A15 Ti3Ir in Pm-3n (-2.4% uniaxial strain along [111]) was studied in PET-MAD-S 1.6 (machine-learned potential), where its lowest optical phonon at the zone centre (negative if imaginary) equals 120.7 cm⁻¹.

Ba3ZrTi2O9 in Pmm2 (at 1.5 GPa) was studied in DFT-PBE, where its theoretical smallest direct gap equals 2.520 eV.